{"formula": "amorphous Si3N4 with surface densities of 4.3 NH2 and 4.3 NH per nm²", "case": "MoO2Cl2 adsorbed on a full inhibitor layer of 1,2,4-triazole (bound by triazole + NH2* → C2H2N3* + NH3; 3.4 per nm²), less one molecule per cell,, 1.16 nm² cell", "xc": "transition-state theory on r²SCAN+rVV10", "remark": "not checked against measurements; one patch of a glass that a learned potential made; the slab has a lower form; with estimated vibrations", "activation energy for molecular desorption from the Arrhenius equation at 400 °C [eV]": 1.46, "base-10 logarithm of the Arrhenius A factor for non-dissociative desorption in s⁻¹ at 400 °C": 18.1, "log10(k_des/s⁻¹) for molecular desorption at 250 °C": 4.0, "log10(k_des/s⁻¹) for molecular desorption at 400 °C": 7.2, "log10(k_des/s⁻¹) for molecular desorption at 550 °C": 9.2}